Simulation summary

Q: What does r2SCAN give for an O atom (bonded to 1 In and 2 Ga; 3.27 Å from the defect) at interstitial H (charge -1; as a hydroxyl; nearest metals Ga at 2.4 Å, Zn at 2.5 Å, In at 3.1 Å, Ga at 3.4 Å and Zn at 3.6 Å) in amorphous InGaZnO4 of low density (5.53 g/cm³) (remark: not checked against measurements; a learned potential made the glass; metals trap two of the electrons, and in HSE06 such forms are almost never as stable as charge +1; includes a lasting rearrangement of the glass; without the cell's charged background, about 0.2 eV higher per unit of positive charge; with the core hole its sign may differ)?
A: The initial-state O 1s binding-energy shift (relative to its element's mean in the defect-free film) is 0.30 eV and the initial-state O 1s binding-energy shift (relative to the same atom without the defect) is 0.74 eV.